zinc-blende CdTe in F-43m, vacancy–In defect pair (V<sub>Cd</sub>–In<sub>Cd</sub>), charge -1, atom: Te with 1 In at 2.77 Å and 2 Cd at 2.83 Å, 2.6 Å from the defect
functional: HSE06 ΔSCF on r2SCAN geometries
remark: such values missed their lab check, which had only other elements
Te 3d XPS chemical shift relative to the defect-free host: -0.32 eV